Computed values

With r2SCAN shifted to the HSE06 gap, we obtain for BaAu2F12 [P-43m] a refractive index at long wavelengths of 1.64, an electronic permittivity of 2.68, a refractive index at 589 nm of 1.67, a Abbe number of 25, an onset of direct absorption at 1 per μm of 3.65 eV and a calculated onset above band gap of 0.07 eV.
Calculations on Rb2Ni3Te4 [Fmmm] with r2SCAN+rVV10 shifted to the HSE06 gap yield a refractive index at long wavelengths of 2.88, an electronic permittivity of 8.29, a refractive index at 589 nm of 3.87, a birefringence at long wavelengths of 0.065, a birefringence at 589 nm of 0.422 and an onset of direct absorption at 1 per μm of 1.78 eV.